First-principles data

* Al$_2$Pd$_5$Pr (1 1 4) [I4/mmm]: r²SCAN surface energy σ 1.4 J/m2
* CuTh2Te6 [P21/m]: r2SCAN+rVV10 ratio of the largest to the intermediate principal plasma frequency 15.3
* vacancy-ordered double perovskite Cs$_2$GeCl$_6$ [Fm$\bar{3}$m]: HSE06, of the electrons alone, at long wavelengths double refraction 0.000, refraction index 1.610; vs experimental value: refractive index 1.68 (I1_1, at 589 nm)
* Th2NbN3 [Immm]: r2SCAN+rVV10, for the best-conducting or the mean polarisation lowest plasmon energy (best-conducting or mean polarization) 14.92 eV
* CdTi$_3$N [Pm$\bar{3}$m]: GGA-PBEsol magnetization M 0.0 Bohr magnetons per atom
* TiBeSi [P4/nmm]: r2SCAN, from the Fermi surface average Drude plasma frequency 3.26 eV
* orthorhombic BaZnTe₂O₇ [Ama2, No. 40]: r²SCAN largest principal effective mass of holes 26 mₑ, energy separation to the next band at the valence band maximum 0.08 eV, minimum direct CB1–CB2 splitting near the CBM 0.68 eV, smallest energy separation to the next band among states near the valence band maximum 0.00 eV, abs(E$_c$↑ − E$_c$↓) 0.00 eV, depth of the highest opposite-spin valence state below the valence band maximum 0.00 eV
* RbSbO$_2$ [C2/c]: r²SCAN volume 21 Å³ per atom